r²SCAN predicts that Pd7Cu [Fm-3m] (remark: the magnetic order is undecided) has a net spin moment of 0.22 μB per atom.